DFT results

r²SCAN+D3(BJ) predicts that ZnGa2S4 (No. 164) (under an applied pressure of 2 GPa) has an orientationally averaged effective hole mass (harmonic average) of 0.558 m0. GGA-PBEsol predicts that Ag2BiScSe4 (No. 38) has an orientationally averaged effective hole mass (harmonic average) of 1.174 m0 and an optical transition energy (median) of 3.187 eV. GGA-PBEsol predicts that Cs2NaSbBr6 (No. 225) has an orientationally averaged effective hole mass (harmonic average) of 1.604 m0, a shear modulus (VRH average) of 8.62 GPa, a Young's modulus (Voigt–Reuss–Hill average) of 22.18 GPa, a C11 of 36.82 GPa and a C12 of 7.58 GPa. GGA-PBEsol predicts that Na2CdSiSeS3 (No. 35) has an orientationally averaged effective hole mass (harmonic average) of 0.942 m0 and an energy difference ΔE with respect to the Cm ordered configuration of 1.156 meV atom⁻¹. HSE06+D3 gives CS2 (No. 64) (under an applied pressure of 2 GPa) (remark: doubtful: two programs disagree under rVV10) an orientationally averaged effective hole mass (harmonic average) of 0.955 m0. GGA-PBEsol predicts that HP2-SiS2 (No. 14) (remark: doubtful) has an orientationally averaged effective hole mass (harmonic average) of 1.402 m0. TASK gives C4H11NO2Se (No. 31) (at the lattice parameters of C4H11NO2S) an orientationally averaged effective hole mass (harmonic average) of 1.458 m0. HSE06+D3 gives C4H10NO5Re (No. 29) (under an applied pressure of 1.5 GPa) (remark: doubtful) an orientationally averaged effective hole mass (harmonic average) of 8.061 m0.